According to r²SCAN with HSE06 band edges, promethium replacing copper in BaCuSeF (P4/nmm) has a ZPL energy for hole capture by the +1 charge state of 1.53 eV, a relaxation energy for hole capture in charge state +1 of 0.35 eV, a mean energy of the phonons coupled to hole capture by a centre of charge +1 of 18 meV, a lower bound on the electron–phonon coupling strength (Huang–Rhys S) for hole capture at defect charge +1 of 19.6, a classical hole capture barrier (q = +1) of 0.97 eV and a luminescence peak if a centre of charge +1 captures a hole radiatively of 1.17 eV.